DFT results

r²SCAN on HSE06 geometries predicts that Mg substituting for Hf complexed with C substituting for O (Mg(Hf)–C(O)) in m-HfO2 (charge 0, spin 1, on the O site with 3 Hf at a mean 2.08 Å, about C1 symmetry, nucleus: O with 3 Hf at 2.02 to 2.11 Å, 2.73 Å from the atom with the most spin) (remark: the ground state is unsure; the sign means little, as η is near 1) has a CQ(¹⁷O) of -0.68 MHz. r²SCAN on HSE06 geometries predicts that Si substituting for Zr complexed with La substituting for Zr (Si(Zr)–La(Zr)) in monoclinic O2Zr (charge 0, spin 1/2, about C1 symmetry, nucleus: O with 3 Zr at 2.03 to 2.14 Å, 2.66 Å from the atom with the most spin) (remark: a lower, rearranged state exists) has a CQ(¹⁷O) of -0.43 MHz and an atomic spin population (Voronoi partitioning) of 0.048 electrons. r²SCAN on HSE06 geometries predicts that Ni substituting for Hf (Ni(Hf)) in hafnon (HfO4Si) (charge -2, spin 1, about C2v symmetry, nucleus: O with 1 Si at 1.61 Å, 1 Hf at 2.16 Å and 1 Ni at 2.20 Å, 2.2 Å from the atom with the most spin, mean of 2 alike) (remark: the sign means little, as η is near 1) has a CQ(¹⁷O) of -2.66 MHz. r²SCAN on HSE06 geometries predicts that Zr substituting for Al complexed with La substituting for Al (Zr(Al)–La(Al)) in corundum (Al2O3) (charge -1, spin 1, about C1 symmetry, nucleus: O with 2 Al at 1.72 to 1.80 Å, 1 Zr at 2.13 Å and 1 La at 2.16 Å, 2.13 Å from the atom with the most spin) has a CQ(¹⁷O) of 3.12 MHz and an atomic spin population (Voronoi partitioning) of 0.077 electrons. r²SCAN on HSE06 geometries gives N substituting for O complexed with N substituting for O (N(O)–N(O)) in cubic O3Y2 [Ia-3, #206] (charge +2, spin 1, about C2 symmetry, nucleus: O with 4 Y at 2.17 to 2.36 Å, 4.66 Å from the atom with the most spin, mean of 2 alike) a CQ(¹⁷O) of -0.84 MHz and an atomic spin population (Voronoi partitioning) of 0.005 electrons. r²SCAN on HSE06 geometries predicts that a Ga vacancy complexed with Be substituting for Ga (V(Ga)–Be(Ga)) in beta-Ga2O3 (charge -1, spin 1/2, on the Ga site with 4 O at a mean 1.84 Å and the Ga site with 6 O at a mean 2.00 Å, about C1 symmetry, nucleus: O with 1 O at 1.30 Å and 1 Ga at 2.20 Å, with the most spin) (remark: this charge is never the stable one; the ground state is unsure) has a CQ(¹⁷O) of 15.1 MHz and an atomic spin population (Voronoi partitioning) of 0.497 electrons. r²SCAN on HSE06 geometries gives a Ge vacancy complexed with Hf substituting for Ge (V(Ge)–Hf(Ge)) in alpha-quartz GeO2 (charge -1, spin 1/2, about C1 symmetry, nucleus: O with 1 Ge at 1.70 Å and 1 Hf at 2.10 Å, part of the defect, 2.51 Å from the atom with the most spin) a CQ(¹⁷O) of -6.62 MHz and an atomic spin population (Voronoi partitioning) of 0.035 electrons. r²SCAN on HSE06 geometries gives W substituting for Hf complexed with C substituting for O (W(Hf)–C(O)) in ordered Hf0.5Zr0.5O2 [Pc, #7] (polar orthorhombic phase, Hf and Zr in alternate (001) planes, charge -1, spin 1/2, on the O site with 1 Hf and 2 Zr at a mean 2.11 Å, about C1 symmetry, nucleus: O with 1 W at 2.02 Å, 1 Zr at 2.15 Å and 1 Hf at 2.16 Å, 2.02 Å from the atom with the most spin) a CQ(¹⁷O) of 2.38 MHz and an atomic spin population (Voronoi partitioning) of 0.049 electrons.